DFT results

Crystal; Symmetry; Method; Formation energy from the elements [eV/atom]; expt.
SrPd3AgAu; P-6m2; r2SCAN; -0.45; -
Cu3BrF4; P-1; r2SCAN+U; -1.45; -
Hf2Au6Zn; C2/m; r2SCAN; -0.46; -
SrMg2Cu2; C2/m; r2SCAN; -0.07; -
Hf3NiRh2InAl2; Amm2; r2SCAN; -0.77; -
LiPdCrO4; Imma; r2SCAN+U; -1.68; -
C10H6CuN4O4; P21/c; r2SCAN+rVV10; -0.27; -
C12H14O3; P-1; r2SCAN+rVV10; -0.13; -
Ba8MgAg2; Cm; r2SCAN; -0.05; -
Sc2ZnN; Cmcm; r2SCAN; -1.24; -
monoclinic RbH2PO4; P2_1/c; r2SCAN; -1.95; RbH2PO4 (I-42d): formation enthalpy = -1569.7 kJ/mol (298 K)
Zr2VB6; P6/mmm; r2SCAN; -0.90; -